Simulation summary

At the r²SCAN level, Cu3Te2 in P21/m shows an ε_2^inter(0.5 eV) of 37, an ε_2^inter(0.75 eV) of 22, an ε_2^inter(1 eV) of 13, an ε_2^inter(1.25 eV) of 7.0, an ε_2^inter(1.5 eV) of 4.4 and an ε_2^inter(2 eV) of 4.9.
At the r²SCAN level, tetragonal TaPd12Sn3 in P4/mmm shows an ε_2^inter(3 eV) of 15 and an ε_2^inter(5 eV) of 6.5.
According to r²SCAN, tetragonal Sr2LaIn in P4mm has an ε_2^inter(3 eV) of 5.3 and an ε_2^inter(5 eV) of 3.0.
According to r²SCAN, monoclinic In5Ga2Sn2 in C2/m has an ε_2^inter(3 eV) of 9.9 and an ε_2^inter(5 eV) of 2.1.